Calculated properties

| Compound | Symmetry | System | experiment | Method | Result |
|---|---|---|---|---|---|
| 14H-SiC | - | +1.6% (0001) biaxial strain | unstrained SiC (phase not stated): hole mass 1 m_e | GFN1-xTB (tight binding) | m_h* (harmonic average over directions) 0.738 m_e; strain-induced change in total energy 8.621 meV/atom; average in-plane stress (tensile positive) 7.450 GPa |
| NbTa5C3 | Cm | -2% (100) biaxial strain | - | PBEsol | volume 13 Å³ per atom |
| NiCoMo2P2 | P-62m | +0.5% (0001) biaxial strain | - | PBE | mean density of states in a window of roughly ±0.4 eV centred on E_F 0.661 states/eV per atom; strain-induced change in total energy 0.786 meV/atom; average in-plane stress (tensile positive) 2.126 GPa |
| Al3Ta3C5 | P6_3/mmc | -1% [1-100] uniaxial strain | - | MACE-MPA-0 (machine-learned potential) | strain-induced change in total energy 1.371 meV/atom; tension-positive uniaxial stress -3.912 GPa |
| ordered YIn0.5Ga0.5O3 | P-6m2 | - | - | MACE-MPA-0 (machine-learned potential) | frequency of the lowest Γ-point optical mode (negative values denote imaginary frequencies) 42.32 cm^-1 |
| Mo2O3S3 | C2/m | under 5 GPa | - | PBEsol | distance from oxygen to the furthest atom in its first coordination sphere 1.867 angstrom; dilatation ΔV/V -3.305 % |
| defect chalcopyrite ZnGa2S4 | I-4 | +0.5% uniaxial strain along [100] | - | GLLB-SC | m_h* (harmonic average over directions) 0.507 m_e |
| Ni8YLaB2 | P6/mmm | - | - | PBE | formation energy per atom -0.5 eV atom⁻¹ |